Computed values

At the DFT (PBE) level, a neutral aluminum-on-arsenic antisite defect (next to 1 Al and 3 In) in AlIn3P2As2 in R3m (cell size N_atoms = 32) shows a calculated gap between filled and empty levels of 0.000 eV.
At the DFT (LDA) level, a (11-20)-oriented surface of ordered Mg0.5Zn0.5O in P3m1 (8.2 Å slab) (remark: doubtful: it includes the strain energy of another functional's geometry) shows a surface energy of 1.4 J/m².
According to PET-MAD-S 1.6 (machine-learned potential), Ga6P2As3Sb in Cm has a formation energy of -0.4 eV per atom.
At the DFT (PBE) level, a (110)-oriented surface of Ni2PtFe in Pmmm (8.5 Å slab) shows a mean distance to the nearest neighbour of 2.514 Å, a distance between the film's outermost nuclei of 6.444 Å and a shortest distance between two atoms of 2.480 Å.
At the r²SCAN+D3(BJ) level, ZrHfGe2O8 in Pm shows a formation energy of -2.7 eV per atom.
According to optB86b-vdW, ordered GeS0.5Se0.5 in P2_1/m has an electron effective mass of 0.23 electron masses.
At the DFT (PBEsol) level, a neutral silicon-site vacancy (site 2 of 2) in ordered Ge0.25Si0.75O2 in C2/m (36-atom cell, μi = μi(pure element)) shows a formation energy of 14.5 eV.
According to DFT (PBEsol), a (010) film of TiSi (about 8 Å thick, with Zr for the outermost Ti) has a mean distance to the nearest neighbour of 2.634 Å, a height between the outermost atoms of 6.854 Å and a distance from a replaced site to the nearest atom of the rest of the film of 2.651 Å.
At the DFT (PBE) level, the (010) surface of α-SnS in Pnma (8.0 Å film) shows an ionization energy of 5.0 eV. Experimentally, SnS (Pnma) has an ionisation energy of 4.71 eV (single crystal, 300 K, XPS).
According to DFT (PBE), a (100)-oriented surface of Al5Ag in C2/m (7.1 Å slab) (remark: doubtful) has a density of states within about 0.2 eV of the Fermi level of 0.499 states/eV per atom.
At the optB86b-vdW level, the (010) surface of Na3PN2O6 in Imm2 (15.7 Å film) shows a calculated smallest direct gap of 2.405 eV.
At the DFT (LDA) level, a germanium-on-nitrogen substitution (next to 5 Sc and 1 Y) in Sc2YN3 in Cmcm (1 out of 12) (remark: doubtful: it includes the strain energy of another functional's geometry) shows a substitution energy of 6.2 eV.
According to DFT (PBE), Cl substituting for C in NbMoCN in P3m1 (1 in 9) has a substitution energy of 4.3 eV.
According to revPBE, a (100)-oriented surface of yttrium orthoaluminate perovskite (10.7 Å slab) has a calculated smallest direct gap of 3.644 eV.
According to DFT (PBE), BiGa3O7 in R3m has a lattice constant a of 8.541 Å, a lattice constant c of 6.709 Å, a density of 6.230 g/cm³, a mean distance to the nearest neighbour of 1.927 Å and a mean distance from Bi to its 4 nearest neighbours of 2.019 Å.
According to PBE+D3(BJ), a 2D sheet of Sn2TiZrSe8 in P2/m (thickness 1 layer) has a formation energy of -0.6 eV per atom.